* orthorhombic Sc2FeSn6 in Cmmm: r²SCAN net magnetic moment 0.0 μB per atom
* orthorhombic Y3Pt4Si4 in Immm: r²SCAN volume 19 Å³ per atom